| crystal | system | method | remark | result |
|---|---|---|---|---|
| bare Cu(111) | N atom (bonded to 2 C and Si; one of 3 alike) of intact adsorbed SiH(NMe2)3, coverage 1.14 per nm² | RPBE ΔSCF on r²SCAN+rVV10 geometries | not checked against measurements; the hole is probably overscreened in this small cell | N 1s CLS (ref.: N bonded to 2 C and Si in SiH(NMe2)3 gas, WF of adsorbate-free surface added) -0.17 eV |
| bare monoclinic-phase HfO<sub>2</sub> (-111) substrate | N atom (in C2H6N; bonded to 2 C, and to Hf of the surface) of the adsorbed product of the step Ta(NMe2)5 → Ta(NMe2)4* + NMe2*, 0.76 nm⁻² coverage | PBEsol ΔSCF on r²SCAN+rVV10 geometries | not checked against measurements; the product may have lower forms | N 1s core-level shift vs. N bonded to 2 C and Ta in gas-phase Ta(NMe2)5, averaged over 5 such atoms -0.67 eV |
| amorphous SiO<sub>2</sub> with 4.1 F atoms/nm² | N atom (bonded to 2 H and C, and to Si of the surface) of intact adsorbed BuNH2, 0.69 nm⁻² coverage | PBEsol ΔSCF on r²SCAN+rVV10 geometries | not checked against measurements; one small patch, and a learned potential made the glass; the surface is metastable, as it has a lower form | core-level N 1s binding-energy shift (relative to N bonded to 2 H and C in gaseous BuNH2) 2.43 eV |
| hydroxylated anatase TiO<sub>2</sub>(001) slab with 4.7 terminally bound OH per nm² of surface | N atom (bonded to N and C) of intact adsorbed benzotriazole, 0.78 nm⁻² coverage | PBEsol ΔSCF on r²SCAN+rVV10 geometries | not checked against measurements; the real surface's full reconstruction is left out | core-level N 1s binding-energy shift (relative to N bonded to N and C in gaseous benzotriazole) 0.05 eV |
| Al<sub>0.25</sub>Ga<sub>0.75</sub>N with Si<sub>3</sub>N<sub>4</sub> films on its polar faces | N atom (bonded to 1 Al at 1.89 Å and 3 Ga at 1.93 to 1.98 Å; 3.9 Å from the defect's centre; 1.4 Å into the Al0.25Ga0.75N from the interface at the metal face (0001) of Al0.25Ga0.75N) at interstitial H (charge -1; 2.6 Å into the Al0.25Ga0.75N from the interface at the metal face (0001) of Al0.25Ga0.75N) in a stack | HSE06 ΔSCF | atoms' shifts narrowly missed their lab check; one small model of the interface | N 1s XPS peak shift towards higher binding energy from the mean peak position inside defect-free Al<sub>0.25</sub>Ga<sub>0.75</sub>N -0.51 eV |
| hydroxylated monoclinic ZrO2(001), with 7.5 bridging OH per nm² | N atom (in C6H18HfN3; bonded to 2 C and Hf; one of 2 alike) of the adsorbed product of the step O-H* + Hf(NMe2)4 → O-Hf(NMe2)3* + HNMe2, coverage 0.93 per nm² | r²SCAN ΔSCF on r²SCAN+rVV10 geometries | not checked against measurements; the product may have lower forms | N 1s binding energy shift relative to N bonded to 2 C and one Hf in gas-phase TDMAH -0.68 eV; N 1s core-level shift in the initial-state approximation, referenced to N bonded to 2 C and Hf in gas-phase Hf[N(CH3)2]4 0.23 eV; screening contribution ΔE<sub>scr</sub> to the N 1s XPS shift from N with 2 C and one Hf as nearest neighbours in Hf(NMe2)4 vapour -0.91 eV |
| bare (0001) face of beta-Si<sub>3</sub>N<sub>4</sub> | N atom (bonded to 2 C and Ta; one of 3 alike) of intact adsorbed Ta(NMe2)5, 0.67 nm⁻² coverage | HSE06 ΔSCF on r²SCAN+rVV10 geometries | not checked against measurements; the surface is metastable, as it has a lower form; at best metastable, as a reacted form is lower | N 1s core-level shift vs. N bonded to 2 C and Ta in gas-phase Ta(NMe2)5, averaged over 5 such atoms 1.21 eV |